[r²SCAN+rVV10] GeH4 on hydroxylated wz-ZnO(10-10) (3.0 terminal OH, 3.0 bridging OH, 3.0 H2O per nm²), coverage 0.75 per nm², intact: slab deformation energy = 0.00 eV, ΔE_def of the adsorbate = 0.00 eV, interaction energy between the distorted adsorbate and distorted surface = -0.32 eV, non-local van der Waals contribution to the adsorption energy = -0.18 eV, zero-point energy change upon adsorption (ΔZPE) = 0.03 eV, highest harmonic wavenumber of the adsorbate = 2175 cm⁻¹
[HSE06 on r²SCAN geometries] amorphous form of Ga2O3, Ga atom (bonded to 5 O at 1.86 to 1.97 Å), defect-free, quenched sample 8 (remark: such values missed their lab check; a learned potential made the glass): ⁷¹Ga C_Q = -18.8 MHz
[HSE06-D3//r²SCAN+rVV10] TaCl5/a-HfO2 (6.7 F nm⁻²), coverage 0.84 per nm², intact (remark: not checked against measurements; one small patch, and a learned potential made the glass; the surface is metastable, as it has a lower form): ΔE_ads (negative means binding) = -2.14 eV
[RPBE//rev-vdW-DF2] surface reaction N2H4(ads) → NH2NH(ads) + H(ads) on Ru(10-15) precovered with 1.8 ethylcyclopentadienyl groups per nm², 1.69 nm² cell (remark: the clean surface's cell may differ in width): ΔEa,app (covered − clean), with gas-phase reference states = 0.73 eV
[r²SCAN] an extra Pt atom in amorphous W4N, relaxed from the largest voids, mean over sites (remark: a learned potential made the glass): QB(Pt) at the TS of the lowest-Ea hop = -1.18 e, atomic volume of Pt from Bader analysis, saddle point of the easiest hop = 19.4 Å³, magnetic moment of Pt at the easiest hop's saddle = 0 Bohr magnetons, nearest-neighbour distance of Pt at the saddle point of the lowest-barrier hop = 2.43 Å
[DD-PBE0 on HSE06 geometries] hafnon (HfO4Si), aluminum–titanium defect pair (Al(Si)–Ti(Hf)), charge +2, spin 3/2, about C1 symmetry, nucleus: Hf with 8 O at 2.05 to 2.31 Å, 4.05 Å from the atom with the most spin: spin density integrated over the atom's Voronoi cell = -0.014 electrons
[r²SCAN+rVV10] amorphous SiO2 containing 1.4 free OH per nm², ligand transfer O* + SiF4 → O-SiF3* + F*, which hands F to a top Si atom (originally bonded to 4 O), 1.45 nm² cell (remark: not checked against measurements; one patch of a glass that a learned potential made; the site is in a strained three-membered ring; the surface is metastable, as it has a lower form): adsorption energy E_ads prior to reaction, with negative values for exothermic adsorption = -0.53 eV, E(product) − E(separated reactants) = -1.94 eV
[r²SCAN+rVV10] a shorted capacitor of wurtzite Zn0.67Mg0.33O (0001) between Al-ended RuAl(001) electrodes, 8 cation planes thick, ordered alloy with zigzag chains of the rarer cation, CsCl-type RuAl strained to fit the film, abrupt single-domain model (remark: this method missed its lab check; the electrode is strained by up to 5.9%; sensitive to the k-mesh; carriers spilled into the film in r2SCAN+rVV10, so barriers and fields reflect a pinned band edge, not the interface; includes any change in the interface's bonding): electron barrier with polarization pointing away from the electrode minus that with it pointing toward the electrode = 0.33 eV, effective screening length λ_eff = 0.018 Å
[LAK on r²SCAN geometries] amorphous oxide of In and Zn in the atomic ratio 1:2, In atom (bonded to 5 O; to 6 O without the defect; 3.16 Å from the defect) at interstitial H (charge -1; as a hydroxyl; nearest metals Zn at 2.5 Å, Zn at 2.6 Å, Zn at 2.7 Å, Zn at 2.8 Å and Zn at 2.9 Å) (remark: such values missed their lab check, which had only other elements; a learned potential made the glass; it may ionize in a larger cell; metals trap two of the electrons, and in HSE06 such forms are almost never as stable as charge +1; includes a lasting rearrangement of the glass): nuclear quadrupole interaction constant C_Q(¹¹⁵In) = -200 MHz
[LAK on r²SCAN geometries] amorphous indium gallium zinc oxide with an atomic ratio of In:Ga:Zn = 1:2:1, O atom (bonded to 2 In and 1 Zn; 3.22 Å from the defect) at an O vacancy (charge +2; the missing O was bonded to 2 Ga and 2 Zn; nearest metals Ga at 2.1 Å, Zn at 2.2 Å, Zn at 2.5 Å, Ga at 2.6 Å and Ga at 3.4 Å) (remark: such values missed their lab check; a learned potential made the glass): nuclear quadrupole coupling constant C_Q of ¹⁷O = 4.74 MHz
[r²SCAN with HSE06 band edges] tetragonal F2Mg, interstitial iron atom, in the growth that favours it most, with chemical potentials relative to the elements of 0 eV for Fe (remark: a lower state may be missing; not checked against measurements): formation energy (charge +1, Fermi level at VBM) = -0.62 eV, formation energy (charge 0, Fermi level at VBM) = 7.52 eV, formation energy (charge -2, Fermi level at VBM) = 25.44 eV
[DD-PBE0 on HSE06 geometries] alpha-Al2O3 in R-3c, interstitial Co, charge +2, spin 3/2, about Ci symmetry, nucleus: Al with 6 O at 1.83 to 2.03 Å, 3.7 Å from the atom with the most spin, mean of 2 alike (remark: the isotropic part lacks core polarization): ²⁷Al Fermi contact coupling A_iso = 0.94 MHz, ²⁷Al dipolar hyperfine coupling b (A∥ = a_iso + 2b) = 0.47 MHz
[optB88-vdW//rev-vdW-DF2] the reaction CH3NCH* → CH3N* + CH* on Al-terminated D023-ZrAl3(110) (remark: not checked against measurements): energy change of the surface reaction, each species adsorbed on its own = -0.78 eV
[LC-ωPBE-D3(BJ)/SMD//B3LYP-D4] cleavage of the Ta–O bond by NH3 in water for the TaO(OH)2-OTaO(OH)2 cluster model of Ta2O5, 3 further explicit waters, etchant at 1 mol/L, a path on which the metal first binds the new group (remark: this method missed its lab check; the metal has fewer neighbors than in many solids, so may react far more easily than its film; the metal may hold too few waters; ωB97M-V's barriers on metals are below measured ones; forms with a further bridge, which can be much lower, were left out): activation free energy at 25 °C (largest rise from the reactants or any earlier minimum, on or off the pathway) = 68.9 kJ mol⁻¹, log10(k_Eyring/s⁻¹) per bond at 25 °C with 1 mol/L etchant = 0.7
[transition-state theory with Eckart tunneling on r²SCAN-D4//ωB97X-D3(BJ)] the gas-phase ligand exchange Ti(CH3)2I2 + Al(CH3)3 → Ti(CH3)3I + Al(CH3)2I (remark: not checked against measurements; a lower saddle may exist; part of the path wasn't followed, so the barrier may be higher): log10 k at 100 °C (high-pressure limit, k in cm³ molecule⁻¹ s⁻¹) = -19.9, log10 k at 200 °C (high-pressure limit, k in cm³ molecule⁻¹ s⁻¹) = -19.0, log10 k at 300 °C (high-pressure limit, k in cm³ molecule⁻¹ s⁻¹) = -18.4, log10 k at 400 °C (high-pressure limit, k in cm³ molecule⁻¹ s⁻¹) = -17.9
[HSE06] GaN, lithium–manganese defect pair (Li(Ga)–Mn(Ga)), charge 0, spin 1, about Cs symmetry, nucleus: Ga with 4 N at 1.93 to 2.01 Å, 3.2 Å from the atom with the most spin, mean of 2 alike (remark: the isotropic part lacks core polarization): ⁶⁹Ga isotropic hyperfine coupling = 27.1 MHz, ⁶⁹Ga anisotropic hyperfine parameter b (A∥ = a + 2b) = 1.96 MHz
[LAK on r²SCAN geometries] amorphous Ga-Zn oxide (Ga:Zn = 1:5), Zn atom (bonded to 4 O; 3.78 Å from the defect) (the lower in coupling of 2 such) at an O vacancy (charge +2; the missing O was bonded to 1 Ga and 2 Zn; nearest metals Zn at 2.0 Å, Zn at 2.7 Å, Ga at 2.7 Å, Zn at 2.8 Å and Zn at 3.0 Å) (remark: such values missed their lab check; a learned potential made the glass; includes a lasting rearrangement of the glass): ⁶⁷Zn quadrupole coupling constant (C_Q) = -35.1 MHz
[r²SCAN+rVV10] Ge(100)-(2×1):H,OH (one of each per dimer, OH at the same end of every dimer in a row), band of the antisymmetric deformation of CH3 bonded to C (mixed with the scissor of CH2 bonded to C and N; 6 modes per cell) at the reacting site after the step O-H* + Hf(NEtMe)4 → O-Hf(NEtMe)3* + HNEtMe, 1.3 nm² cell (remark: not checked against measurements; the product may have lower forms): surface-normal component of the infrared intensity per cell = 10 km/mol
[PBE0-D3(BJ) on r²SCAN+rVV10 geometries] amorphous Hf2Si2O5N2 network, reaction Si-O + H2 → Si-H + H-O of one molecule with one Si-O bond, at one 1.64 Å bond picked for a low transition state, with the attacked Si bonded to 3 O and 1 N, and the leaving O to 1 Si and 2 Hf at angles of 90° and 138° to the bond (remark: not checked against measurements; a learned potential made the glass; the search is unsure in glasses with a metal): initial-state energy (molecule next to the bond) referenced to the free gas and the bare glass = -0.04 eV
[r²SCAN] NaCl-type AlN with calcium substituting for 2.08% of the cations and oxygen for 2.08% of the anions, stress-free, one quasi-random Al47CaN47O cell (remark: the same calculation in r2SCAN+rVV10 missed its lab check): total energy relative to the wurtzite structure = 352.2 meV per formula unit
[DD-r²SCAN] monoclinic O2Zr, niobium–silicon defect pair (Nb(Zr)–Si(Zr)), in its lowest form at each charge (remark: not checked against measurements): Ω_rel at q = 0 = 0.5 Å³
[HISS] threefold-coordinated Ge atom with one dangling bond and three O neighbours, near the interface between GeO2 and Ge(001), 3.7 Å into the amorphous GeO2 from interface 2, total charge 0, reaction: Ge• + HF → Ge-F + H (remark: one path at one site in one model; not checked against measurements): reaction energy = 1.07 eV
[HSE06] NO on S's site in free-standing monolayer 1T-SnS2 (remark: such sites, shapes and spins missed their lab check): net spin magnetic moment (q = +1) = 2 Bohr magnetons, net spin magnetic moment (q = 0) = 1 Bohr magnetons, net spin magnetic moment (q = -1) = 0.0 Bohr magnetons
[r²SCAN+rVV10] (0001) surface of β-Si3N4 bearing 6.0 NH2 and 6.0 NH per square nanometer, band of the N-H stretch of weakly hydrogen-bonded NH bonded to two Si (mixed with the antisymmetric N-H stretch of weakly hydrogen-bonded NH2 bonded to Hf and Si; one mode per cell) at the reacting site after the step N-H* + Hf(NMe2)4 → N-Hf(NMe2)3* + HNMe2, 1.5 nm² cell (remark: the product may have lower forms): average bond length for the stretching mode = 1.012 Å, longitudinal interatomic force constant (Cartesian IFC) of the bond = 41.2 eV/Å², participation of the named motion in the band = 80 %, H···N hydrogen bond distance = 2.23 Å
[r²SCAN on HSE06 geometries] wurtzite AlN in P63mc, Li on Al's site next to Si on Al's site, charge 0, spin 1/2, about C1 symmetry, nucleus: Al with 4 N at 1.86 to 1.92 Å, 1.88 Å from the atom with the most spin (remark: the isotropic part lacks core polarization): ²⁷Al Fermi contact coupling A_iso = -27.3 MHz, ²⁷Al dipolar hyperfine coupling b (A∥ = a_iso + 2b) = 0.92 MHz
[rev-vdW-DF2] AlI3 adsorbed on Al-terminated γ-TiAl(110) precovered with 8.8 CH3 per nm², 1.37 nm² cell (remark: the surface itself rearranges; an adsorbed state may be short-lived; it may split as it lands; the layer has a lower arrangement that the search missed; the search may have missed a lower arrangement of the layer; may include a further rebuilding of the surface; the layer is metastable): shortest bond from adsorbate Al to surface Al = 2.66 Å, minimum adsorbate–surface I–Al distance = 2.85 Å, maximum Al–I bond distance in the adsorbate = 2.69 Å
[r²SCAN on HSE06 geometries] HfZrO4 in Pc, Mg on Hf's site next to W on Hf's site, polar orthorhombic phase, Hf and Zr in alternate (001) planes, charge +1, spin 1/2, about C1 symmetry: net unpaired spin on all hafnium atoms combined = -0.01 electrons, net unpaired spin on all magnesium atoms combined = -0.01 electrons, net unpaired spin on all oxygen atoms combined = 1.04 electrons, net unpaired spin on all tungsten atoms combined = 0.00 electrons, net unpaired spin on all zirconium atoms combined = -0.02 electrons
[HISS] cubic O3Y2, nickel dopant on an yttrium site, on the Y site with 6 O neighbours at a mean 2.28 Å, net spin 1 μB at charge -2 and 0 μB at charge -3, in a metastable form at charge -2 (remark: it has rearranged away from the named sites; this method missed its lab check): trap level Et − Ev (2−/3−) = 6.13 eV, trap depth Ec − Et (2−/3−) = 0.29 eV
[r²SCAN] amorphous Ga-Zn oxide (Ga:Zn = 5:1), O atom (bonded to 2 Ga and 1 Zn; 3.07 Å from the defect) at interstitial H (charge -1; as a hydroxyl; nearest metals Ga at 2.5 Å, Ga at 2.5 Å, Ga at 2.5 Å, Zn at 2.6 Å and Ga at 3.2 Å) (remark: such values missed their lab check; a learned potential made the glass; metals trap two of the electrons): nuclear quadrupole coupling constant C_Q of ¹⁷O = 5.53 MHz, EFG asymmetry parameter η = 0.36
[HSE06 on r²SCAN geometries] amorphous In-Zn oxide (In:Zn = 1:1), O atom (bonded to 1 In and 3 Zn at 1.95 to 2.14 Å), defect-free, quenched sample 6 (remark: such values missed their lab check; a learned potential made the glass): nuclear quadrupole coupling constant C_Q of ¹⁷O = 1.58 MHz
[rev-vdW-DF2] the reaction SiH4* → SiH3* + H* on Ni/Si-terminated NiSi(111) precovered with 1.7 CH2CHCH2 per nm², 1.16 nm² cell (remark: this method missed its lab check on clean surfaces' barriers; it binds differently on the clean surface; the clean surface's value is doubtful): ΔEa,app (covered − clean), with gas-phase reference states = -0.10 eV
[r²SCAN-D4//ωB97X-D3(BJ)] the gas-phase dissociative ionization e⁻ + Cu(acac)(thf) → Cu(thf) + acac⁺ (rearranged) + 2 e⁻, acac: acetylacetonato, thf: tetrahydrofuran (remark: not checked against measurements): 0 K thermochemical threshold energy = 12.44 eV